Simulation summary

r2SCAN+rVV10 gives the Pd(001)/w-Al0.67Sc0.33N(0001)/Pd(001) capacitor in short circuit (8 cation planes thick, ordered alloy with zigzag chains of the rarer cation, fcc Pd strained to fit the film, abrupt single-domain model, at the interface that the polarization points away from) (remark: not checked against measurements; the electrode is strained by up to 6.7%; an electrode reconstructed) an areal density of N(film)–Pd(electrode) contacts of 13.3 per nm², a min. contact length (film N to electrode Pd) of 2.00 Å, an average N(film)–Pd(electrode) contact distance of 2.18 Å, an areal density of Al(film)–Pd(electrode) contacts of 12.1 per nm², a min. contact length (film Al to electrode Pd) of 2.59 Å and an average Al(film)–Pd(electrode) contact distance of 2.92 Å.